First-principles data

Compound; Symmetry; System; Method; Remark; Result; experimental value
V4O5F7; P2_1, #4; -; r2SCAN+U shifted to the HSE06 gap; -; "RI (long-wavelength limit) 2.00; ε∞ 3.99; real refractive index (589 nm) 2.11; birefringence Δn at long wavelengths 0.291; double refraction for 589 nm light 0.324; Abbe number Vd 8.8"; -
NiAs-type CrSb; P63/mmc; 121Sb Mössbauer spectrum; r2SCAN; -; "chemical isomer shift of antimony with respect to InSb 0.84 mm/s; e²qQ for Sb -3.10 mm/s; zz component of the Sb electric-field-gradient tensor in its principal axis system 7.07 ×10²¹ V/m²; electric field gradient asymmetry η at the antimony nucleus 0.00"; -
La2Pt4AgAs3; P-4m2; -; r2SCAN; -; "mean Bader atomic volume of lanthanum 21.3 Å3; mean Bader atomic volume of platinum 21.8 Å3; mean Bader atomic volume of silver 17.5 Å3; mean Bader atomic volume of arsenic 17.7 Å3"; -
FeVZr; Amm2, #38; -; r2SCAN; -; DOS(EF) 0.76 per eV per atom; -
Rh4NiCa2B4; Fmmm, #69; -; r2SCAN; -; "zz component of the Ca electric-field-gradient tensor in its principal axis system -3.80 ×10²¹ V/m²; electric field gradient asymmetry η at the calcium nucleus 0.69; magnitude of the Ca quadrupole coupling constant 3.75 MHz; highest ν_NQR(Ca) 0.764 MHz; zz component of the Ni electric-field-gradient tensor in its principal axis system -2.04 ×10²¹ V/m²; electric field gradient asymmetry η at the nickel nucleus 0.37"; -
GdRu2SiP; I4mm; 155Gd Mössbauer spectrum; r2SCAN; -; "Gd isomer shift relative to the SmPd3 source 0.49 mm/s; e²qQ for Gd -6.15 mm/s; zz component of the Gd electric-field-gradient tensor in its principal axis system -14.0 ×10²¹ V/m²; electric field gradient asymmetry η at the gadolinium nucleus 0.01"; -
Zr2PdPt3Si4; P-4m2; -; r2SCAN; metallic, and in good metals electrons carry most of the heat; "B/G 4.78; longitudinal speed of sound 4.89 km/s; vt 1.98 km/s; Debye sound velocity vD 2.24 km/s; Debye temperature (ΘD) 264 K; lower limit of lattice thermal conductivity 0.77 W m⁻¹ K⁻¹"; -
SeS; P212121; -; r2SCAN+rVV10 shifted to the HSE06 gap; -; "calculated absorption onset energy minus bandgap 0.21 eV; direct optical absorption onset E_onset at 10 μm⁻¹ 2.84 eV; direct contribution to the absorption coefficient at 589 nm 0.00 per μm; theoretical maximum power conversion efficiency of a 0.5 μm thick solar cell from direct absorption 14.6 %"; -
Mn2Rb3F7; I4/mmm, #139; -; r2SCAN+U; -; "mean Bader effective charge QB of Rb 0.90 e; mean Bader effective charge QB of Mn 1.64 e; mean Bader effective charge QB of F -0.85 e"; -
Pr4K2O2Cl9; P2_1/m, #11; -; r2SCAN+rVV10; -; "spin splitting between the valence band edges 4.47 eV; CBM offset between the two spin channels 0.00 eV"; -
HfRb2Si2O7; P2_1/m, #11; -; r2SCAN shifted to the HSE06 gap; -; "refractive index at 589 nm in a direction 29° from the a axis 1.68; refractive index along the b axis at 589 nm 1.71; n(589 nm) at 46° from c 1.72"; -
C18H10F4I2OS; P-1, #2; -; r2SCAN+rVV10; -; "mean Bader effective charge QB of C 0.08 e; mean Bader effective charge QB of H 0.08 e; mean Bader effective charge QB of O -1.32 e; mean Bader effective charge QB of S 1.33 e; mean Bader effective charge QB of I 0.27 e; mean Bader effective charge QB of F -0.68 e"; -
Fe3Co2; P4/mmm; -; r2SCAN; -; "unscreened plasma frequency 6.15 eV; Fermi velocity vF (rms) 7.04 ×10⁵ m/s; ρ0λ product 12.1 ×10⁻¹⁶ Ω m²; ħω_p,min 6.03 eV; maximum plasma frequency 6.37 eV; ρλ along the most favorable axis 11.5 ×10⁻¹⁶ Ω m²"; -
RuNpSbH2; Cmcm, #63; -; HSE06; -; calculated band gap 0.00 eV; -
SnCO3 (tin(II) carbonate); Pnma, #62; -; r2SCAN+rVV10; -; "mean Bader effective charge QB of Sn 1.51 e; mean Bader effective charge QB of C 2.33 e; mean Bader effective charge QB of O -1.28 e"; -
KBC3F5; P21/c; -; r2SCAN shifted to the HSE06 gap; -; "RI (long-wavelength limit) 1.56; ε∞ 2.43; real refractive index (589 nm) 1.58; birefringence Δn at long wavelengths 0.203; double refraction for 589 nm light 0.226; Abbe number Vd 32"; -
Se2S; C2, #5; -; r2SCAN+rVV10; -; energy separation between the two highest valence bands 0.60 eV; -
Ir4Co3Fe; I4/mmm, #139; -; r2SCAN; -; ΔHf 0.01 eV/atom; -
Bi4SnBa2; I4/mmm, #139; -; r2SCAN+rVV10; -; "Bi 6s electron count per atom (filled states) 1.9; centre of gravity of the occupied Bi 6s states with respect to the Fermi energy -10.57 eV; Bi 6p electron count per atom (filled states) 3.6; centre of gravity of the occupied Bi 6p states with respect to the Fermi energy -2.09 eV"; -
Ba2In2Sn2As; C2/m; -; r2SCAN; -; "magnitude of the In quadrupole coupling constant 164 MHz; highest ν_NQR(In) 27.2 MHz; zz component of the Sn electric-field-gradient tensor in its principal axis system -18.4 ×10²¹ V/m²; electric field gradient asymmetry η at the tin nucleus 0.38; zz component of the As electric-field-gradient tensor in its principal axis system 20.1 ×10²¹ V/m²; electric field gradient asymmetry η at the arsenic nucleus 0.01"; -
Sn2In6Pd; Amm2, #38; -; r2SCAN; -; "interband ε2 at 0.5 eV 159; interband ε2 at 0.75 eV 111; interband ε2 at 1 eV 82; interband ε2 at 1.25 eV 68; interband ε2 at 1.5 eV 46; interband ε2 at 2 eV 23"; -
TaKSiO5; C2/c, #15; -; r2SCAN shifted to the HSE06 gap; -; "principal refractive index at 589 nm (axis close to the bc-plane normal) 1.84; refractive index along the b axis at 589 nm 1.87; n(589 nm) at 4° from c 1.96"; -
ScSe2S; Cmcm, #63; -; r2SCAN+rVV10; -; bulk elastic modulus 63 GPa; -
NaTlTiO3; C2/c; -; r2SCAN; -; energy separation between the two highest valence bands 0.03 eV; -
GaIn5Y6; Cmmm, #65; -; r2SCAN; -; "zz component of the Ga electric-field-gradient tensor in its principal axis system 0.43 ×10²¹ V/m²; electric field gradient asymmetry η at the gallium nucleus 0.02; magnitude of the Ga quadrupole coupling constant 1.76 MHz; highest ν_NQR(Ga) 0.880 MHz"; -
AuRh4La2Sb3; P-4m2, #115; -; r2SCAN; -; "mean Bader atomic volume of lanthanum 21.9 Å3; mean Bader atomic volume of rhodium 20.6 Å3; mean Bader atomic volume of gold 21.2 Å3; mean Bader atomic volume of antimony 22.0 Å3"; -
Pt4Co5; I4/mmm, #139; -; r2SCAN; -; "mean Bader effective charge QB of Co 0.44 e; mean Bader effective charge QB of Pt -0.55 e"; -
In2Cu4MnSc; P4/mmm, #123; -; r2SCAN; -; "partial DOS of Sc 3d states at EF per eV and Sc atom 0.73; partial DOS of Mn 3d states at EF per eV and Mn atom 0.44; partial DOS of Cu 3d states at EF per eV and Cu atom 0.074; partial DOS of In 5s states at EF per eV and In atom 0.028; partial DOS of In 5p states at EF per eV and In atom 0.29"; -
PtIr3Sr2Si4; P-4m2, #115; -; r2SCAN; -; "zz component of the Sr electric-field-gradient tensor in its principal axis system 2.86 ×10²¹ V/m²; electric field gradient asymmetry η at the strontium nucleus 0.17; magnitude of the Sr quadrupole coupling constant 21.1 MHz; highest ν_NQR(Sr) 3.51 MHz"; -
AuCa3Sr; Pm-3m, #221; -; r2SCAN; -; "interband ε2 at 3 eV 3.4; interband ε2 at 5 eV 2.1"; -
PdMgTeO6; P-31c, #163; -; HSE06; -; "calculated Eg (direct) 3.47 eV; calculated SOC-corrected band gap 3.45 eV; calculated Eg^dir (with SOC) 3.48 eV"; -
ZnSe (zinc selenide); R3m, #160; -; r2SCAN; -; "E above hull 0.0 meV per atom; cohesive energy 2.85 eV/atom; ρ 5.27 g/cm3"; "ZnSe (F-43m): cohesive energy 2.58 eV per atom (heats of formation); ZnSe (zincblende, F-43m): density 5.262 g/cm³"